Calculations on a surface N atom (bonded to H and Si, and to Ta of the adsorbate; donating an H bond to N; 0.1 Å above the adsorbate-free surface's top heavy atom) beside the adsorbed product of the step N-Ta(NMe2)4* + NH3 → N-Ta(NH2)(NMe2)3* + HNMe2 (earlier: Ta(NMe2)5 binds at N-H and loses NMe2 as HNMe2) on Si₃N₄(0001) (β phase, NH₂: 6.0 nm⁻², NH: 6.0 nm⁻²) (coverage 0.67 per nm²) with r²SCAN+rVV10 (remark: the product may have lower forms) yield a bond length d(N-H) of 1.03 Å, a bond length d(N-Si) of 1.75 Å, a N–Ta bond length to the adsorbate of 2.00 Å and a H···N hydrogen-bond length (as donor) of 2.07 Å.